Simulation summary

Calculations on InGa2AlS6 in R3 with PBE yield a hole mass (harmonic mean over directions) of 0.637 m_e.